Simulation summary

Calculations on a neutral zinc self-interstitial in hexagonal ScZnIn (space group P6₃mc) (periodic cell with 36 atoms) with hybrid DFT (HSE06) yield a DOS within ~0.4 eV of E_F of 0.271 states/eV per atom.